Simulation summary

## tetragonal Hf$_2$IrMn in I4/mmm, no. 139
r²SCAN+rVV10 results
density of states within about 0.4 eV of the Fermi energy: 0.225 states/eV per atom

## AgCr4NiSe8 in F-43m
DFT (PBEsol) results
remark: doubtful
density of states within about 0.4 eV of the Fermi energy: 0.455 states/eV per atom
electron spin polarization in an energy window around E$_F$: 59.11 %
highest spin magnetic moment among all atomic sites: 2.678 Bohr magnetons

## TiMoN2 in P-6
r²SCAN+SOC results
density of states within about 0.4 eV of the Fermi energy: 0.181 states/eV per atom

## monoclinic GePb$_2$Se$_8$Si in C2/m, no. 12
HSE06 hybrid DFT results
density of states within about 0.4 eV of the Fermi energy: 0.218 states/eV per atom

## orthorhombic Mg$_5$Pd$_3$Zn$_3$Zr in Imm2, no. 44
r2SCAN meta-GGA results
density of states within about 0.4 eV of the Fermi energy: 0.409 states/eV per atom
Voigt–Reuss–Hill shear modulus: 35.25 GPa
polycrystalline Young's modulus (Hill): 92.61 GPa
Poisson's ratio ν$_H$ in the Hill approximation: 0.314
speed of sound (longitudinal, polycrystalline): 4.666 km s⁻¹
polycrystalline shear wave velocity: 2.432 km s⁻¹

## monoclinic Al$_4$AsGaInN$_5$ in Cm, no. 8
r2SCAN meta-GGA results
density of states within about 0.4 eV of the Fermi energy: 0.041 states/eV per atom
maximum zone-centre vibrational frequency of the computational cell: 754.2 1/cm
excess enthalpy over a mechanical mixture of Cm Ga$_2$Al$_4$N$_5$As and Cm In$_2$Al$_4$N$_5$As: -13.58 meV per atom

## monoclinic Ga$_5$InTe$_4$ in Cm, no. 8
r2SCAN meta-GGA results
density of states within about 0.4 eV of the Fermi energy: 0.298 states/eV per atom
maximum zone-centre vibrational frequency of the computational cell: 152.0 1/cm
excess enthalpy over a mechanical mixture of R$\bar{3}$m In$_3$Te$_2$ and R$\bar{3}$m Ga$_3$Te$_2$: 5.480 meV per atom

## BaLa2Pt3Sn3 in R32
HSE06 hybrid DFT results
density of states within about 0.4 eV of the Fermi energy: 0.487 states/eV per atom
maximum zone-centre vibrational frequency of the computational cell: 183.8 1/cm

## Ca6MgCd3Al2 in I4mm
optB86b-vdW results
density of states within about 0.4 eV of the Fermi energy: 0.622 states/eV per atom

## orthorhombic MoTaW$_2$ in Immm, no. 71
WC results
density of states within about 0.4 eV of the Fermi energy: 0.444 states/eV per atom

## orthorhombic C$_2$Fe$_3$Ni$_3$Zn$_2$ in Fmmm, no. 69
HSE06 hybrid DFT results
density of states within about 0.4 eV of the Fermi energy: 0.256 states/eV per atom
electron spin polarization in an energy window around E$_F$: 7.77 %
highest spin magnetic moment among all atomic sites: 2.944 Bohr magnetons

## orthorhombic AuBa$_2$P$_2$Pd in Amm2, no. 38
r²SCAN+SOC results
density of states within about 0.4 eV of the Fermi energy: 0.275 states/eV per atom